Computed values

Sc<sub>2</sub>Cu<sub>3</sub>(010) [Cmcm, orthorhombic] (sites: 1) was studied in RPA, on RPBE's structures, where its adsorption energy ΔE<sub>ads</sub> of Cl at the random-phase approximation (RPA) level equals -2.76 eV, its ΔE<sub>ads</sub> of OH at the RPA level equals -2.38 eV and its RPA relative adsorption energy E<sub>ad</sub>(Cl) − E<sub>ad</sub>(OH) equals -0.37 eV.
ScZn<sub>11</sub>Al(010) [C2/m, monoclinic] (sites: 1) was studied in RPA, on RPBE's structures (remark: relaxed again to a volume 8% larger than its try's), where its adsorption energy ΔE<sub>ads</sub> of Cl at the random-phase approximation (RPA) level equals -1.56 eV, its ΔE<sub>ads</sub> of OH at the RPA level equals -0.81 eV and its RPA relative adsorption energy E<sub>ad</sub>(Cl) − E<sub>ad</sub>(OH) equals -0.75 eV.